Simulation summary

hydroxylated α-cristobalite SiO2(101) (single silanols, 4.9 OH/nm²), band of the O-H stretch of hydrogen-bonded OH bonded to Si (the higher in wavenumber of 2 such; one mode per cell) at the reacting site after the step O-H* + SiMe2(NMe2)2 → O-SiMe2(NMe2)* + HNMe2, simulation cell of 1.6 nm² by DFT (PBEsol) (remark: the product may have lower forms) → average length of the bonds undergoing the stretching vibration 0.997 Å
Cl-covered Si(001)-2×1, band of the Ge-Si stretch of Si bonded to three Cl and Ge (mixed with the skeletal bend at Si bonded to three Cl and Ge; symmetric Si-Cl stretch of Cl bonded to Si; one mode per cell) at the reacting site after the step SiCl2(g) + Cl* → SiCl3* (at a surface Ge atom next to Si), 2.4 nm² cell by rev-vdW-DF2 (remark: the product may have lower forms) → average length of the bonds undergoing the stretching vibration 2.403 Å